Computed values

crystal	space group	method	result
ZnHgBaF6	No. 149	r²SCAN	mean electron mass 0.71 electron masses
HfMo3	Immm	r²SCAN	states at Fermi level with spin-orbit coupling 0.58 per eV per atom
SnRu2Mg2	No. 127	r²SCAN	wavelength (dip in reflectance) 400 nm; reflectance (dip in reflectance) 41 %
BiY6As3P2	No. 12	r²SCAN+rVV10	elastic constant (C11) 181 GPa; elastic constant (C12) 28.5 GPa; elastic constant (C13) 32.0 GPa; elastic constant (C22) 148 GPa; elastic constant (C23) 65.6 GPa; elastic constant (C33) 146 GPa
CaPbInCl5	C2/c	r²SCAN+rVV10	field gradient Vzz (In) 3.25 ×10²¹ V/m²; field gradient's asymmetry (In) 0.26; quadrupole coupling size (In) 60.6 MHz; highest NQR line (In) 10.1 MHz
ScHfC	Pmmn	r²SCAN	electrons per atom (filled shells, Sc 3d) 1.7; band centre from the Fermi level (filled shells, Sc 3d) -1.51 eV; electrons per atom (filled shells, Hf 5d) 2.9; electrons per atom (filled shells, C 2p) 3.4; band centre from the Fermi level (filled shells, C 2p) -3.06 eV
NaLuPo2	R-3m	r²SCAN+rVV10	volume 32.3 Å³ per atom
PuLi2F8	No. 12	r²SCAN	effective density of valence states at 300 K 2.5e+20 per cm³; distance to the next valence band of its spin 0.08 eV; distance to the valence top of the other spin 0.60 eV
Ni2ScSb	No. 194	r²SCAN	mean interband ε2 from 800 to 2500 nm 30
ZrLaSb	No. 129	r²SCAN+rVV10	bulk modulus 76 GPa
Pt2CoV	No. 123	r²SCAN	colour CIELAB (L*) 85; colour CIELAB (a*) 0.00; colour CIELAB (b*) 1; colour CIELAB (C*) 1
ScZr4Ru5	P4/mmm	r²SCAN	mean Bader charge (Sc) 1.53 e; mean Bader charge (Zr) 1.56 e; mean Bader charge (Ru) -1.55 e
In3Ir2RhMg3	No. 189	r²SCAN	states at the Fermi level per eV per atom of its element (Rh 4d) 0.42; states at the Fermi level per eV per atom of its element (Ir 5d) 0.43; states at the Fermi level per eV per atom of its element (In 5s) 0.078; states at the Fermi level per eV per atom of its element (In 5p) 0.41
MnSrOS	No. 62	r²SCAN	electron density of states mass 0.49 m_e; effective density of conduction states at 300 K 8.7e+18 per cm³; distance to the next conduction band of its spin 0.02 eV; hole mass 7.2 m_e; hole density of states mass 9.8 m_e; effective density of valence states at 300 K 7.7e+20 per cm³
Mo2NbTi	No. 123	r²SCAN	nearest neighbours (Nb–Mo) 2.76 Å; nearest neighbours (Ti–Mo) 2.76 Å
TiBaTeO6	No. 149	r²SCAN	electrons per atom (filled shells, Ba 5p) 5.9; band centre from the valence band top (filled shells, Ba 5p) -9.75 eV; electrons per atom (filled shells, Ti 3d) 1.9; band centre from the valence band top (filled shells, Ti 3d) -2.56 eV; electrons per atom (filled shells, Te 5s) 0.7; band centre from the valence band top (filled shells, Te 5s) -8.49 eV
CdHgRb2F6	No. 225	r²SCAN	calculated least direct gap with spin-orbit coupling 2.26 eV
PaTlCl5	No. 15	r²SCAN+rVV10	energy above hull 59 meV/atom; cohesive energy 4.20 eV/atom; density 4.79 g/cm³; formation energy with spin-orbit coupling -1.916 eV/atom
RuCoCsF6	No. 2	r²SCAN+U	nearest neighbours (Ru–F) 1.97 Å; nearest neighbours (Co–F) 1.99 Å; nearest neighbours (Cs–F) 3.14 Å
RuCoNbSc	No. 216	r²SCAN	mean Bader basin volume (Sc) 9.7 Å³; mean Bader basin volume (Nb) 15.0 Å³; mean Bader basin volume (Co) 15.8 Å³; mean Bader basin volume (Ru) 21.7 Å³
AgAu5Zn2	Immm	r²SCAN	states at the Fermi level 0.28 per eV per atom
NdC6N9	No. 63	r²SCAN	elastic constant (C44) 6.5 GPa; elastic constant (C55) 20.7 GPa; elastic constant (C66) 16.5 GPa
InRh5Y6	No. 71	r²SCAN	width of hyperbolic range 0.00 eV; mean interband ε2 from 800 to 2500 nm 26
Ge2VBr6	No. 12	r²SCAN+U+rVV10 shifted to the HSE06 gap	calculated onset above band gap 0.61 eV; onset of direct absorption at 10 per μm 3.87 eV; direct absorption at 589 nm 0.00 per μm; efficiency of an ideal solar cell 0.5 μm thick by direct absorption 4.0 %
PtTbP	No. 187	r²SCAN	shear modulus 53.4 GPa; Young's modulus 142 GPa; Poisson ratio 0.33; density 11.2 g/cm³; hydrostatic bulk modulus 132 GPa; universal anisotropy index 0.29
TaNiS3	P21/m	r²SCAN+rVV10	volume 18.9 Å³ per atom
Zr2La2O5S2	No. 139	r²SCAN	bulk modulus 128 GPa
BaYbCN2Cl2	No. 8	r²SCAN	mean Bader charge (Ba) 1.59 e; mean Bader charge (Yb) 1.65 e; mean Bader charge (C) 1.70 e; mean Bader charge (N) -1.65 e; mean Bader charge (Cl) -0.82 e
PaEr2Rb2S6	No. 12	r²SCAN+rVV10	net moment without 4f moments 1 μB per formula unit; magnetisation without 4f moments 0.036 T
Fe2YLaSi2	No. 99	r²SCAN	energy of formation -0.49 eV per atom
NiSi64	No. 215	r²SCAN	energy above hull 30 meV/atom; cohesive energy 4.65 eV/atom; density 2.39 g/cm³
FeY3C3	No. 63	r²SCAN	field gradient Vzz (Fe) -4.91 ×10²¹ V/m²; field gradient's asymmetry (Fe) 0.50